Computed values

formula & case & functional & remark & result \\
\hline
gaseous PtOCl & name: chlorooxoplatinum & binary-encounter-Bethe (BEB) theory on Hartree-Fock orbitals with an ωB97M-V threshold & not checked against measurements; its ionization threshold is unsure; Hartree-Fock's electronic state differs from DFT's, so it's rougher; a ground state's spin is unsure; spin-contaminated & total electron ionization cross section at 12 eV 0.116 Å²; total electron ionization cross section at 15 eV 0.896 Å² \\
zinc-blende SiC & Co_Si defect, net spin moment: 0 μB for charge +1, 1 μB for charge 0 & r2SCAN & such barriers missed their lab check, and real ones can be far lower & activation barrier for capture of an electron at charge +1, Marcus model 0.22 eV; ΔE_b for hole capture, q = 0 (classical, from potential energy curves along the configuration coordinate) 0.39 eV; Marcus barrier for hole capture in charge state 0 0.32 eV \\